First-principles data

We ran MACE-MPA-0 (machine-learned potential) on Cu3 Ru5 V1 [Imm2, orthorhombic] (remark: doubtful: the cell and its end members may not have kept one structure) and found that its alloy formation enthalpy from the I4/mmm parent compounds VRu8 and VCu8 is 32.47 meV per atom.
When Si substituting for In (next to 1 As and 3 Sb) in In3Ga2AsSb4 [P1] (1 in 9) is calculated with PET-MAD-S 1.6 (machine-learned potential), the substitution energy E_sub is 1.00 eV.
We ran DFT (PBEsol) on Ir2 Lu5 [C2/c, monoclinic] and found that its formation enthalpy is -0.65 eV atom⁻¹.
We ran SevenNet-0 (machine-learned potential) on a neutral Zn antisite on the Te site in Ca1 O5 Te1 Zn1 [C2/c, monoclinic] (32-atom supercell, referenced to the pure elements) and found that its E_form is 5.73 eV.
When Ca substituting for Sr in SrMgPdZn [R3m] (1 in 13) is calculated with MS0 (remark: doubtful: it includes the strain energy of another functional's geometry), the substitution energy E_sub is 0.06 eV.
We ran DFT (PBEsol) on a (10-10)-oriented Bi1 Sc2 Se1 surface [R-3m, rhombohedral] (3.4-Å-thick slab) and found that its theoretical band gap is 0.00 eV.
When Au1 Sn3 Sr3 [P-1, triclinic] is calculated with DFT (PBEsol), the electronic DOS in a window of about ±0.4 eV centered on the Fermi energy is 0.339 states/eV per atom.
When I substituting for S in 1T-TiS2 [P-3m1] (1 in 18) is calculated with rVV10, the substitution energy E_sub is 0.31 eV.
We ran B3PW91 on F5 K2 Mn1 [P4/mmm, tetragonal] (remark: not the ground state) and found that its theoretical band gap is 3.01 eV.
We ran HSE06 hybrid DFT on substitutional O on the C site in Zr3AlC2 MAX phase (25% O substitution) and found that its electronic DOS in a window of about ±0.4 eV centered on the Fermi energy is 0.279 states/eV per atom.
When the (010) surface of Sr3Mg2Al4 [C2/m] (9.6 Å film) is calculated with r2SCAN meta-GGA, the vacuum work function is 3.25 eV.
When a (010)-oriented Al1 Cu4 Zn1 surface [C2/m, monoclinic] (5.2-Å-thick slab) is calculated with EV93, the theoretical band gap is 0.00 eV.
When a neutral vacancy on the Rh sublattice in Co1 Rh1 Ru1 [I4mm, tetragonal] (27-atom supercell, referenced to the pure elements) is calculated with r2SCAN+rVV10 (remark: doubtful: it includes the strain energy of another functional's geometry), the E_form is 2.44 eV.
When substitutional Ga on the Zn site (site 2 of 3) in Cd1 S1 Se1 Zn1 [Pmm2, orthorhombic] (1/6 substitution) is calculated with MS0 (remark: doubtful: it includes the strain energy of another functional's geometry), the substitution energy E_sub is 1.42 eV.
We ran r2SCAN meta-GGA on a (100)-oriented Li3 O4 U1 surface [I4/mmm, tetragonal] (6.7-Å-thick slab) and found that its total magnetic moment per atom is 0.11 Bohr magnetons per atom.
We ran r2SCAN meta-GGA on Sb2 Sn1 Te4 [R-3m, rhombohedral] and found that its theoretical largest spacing between adjacent energy levels near the Fermi level is 0.421 eV and its theoretical energy gap between occupied and unoccupied states is 0.421 eV.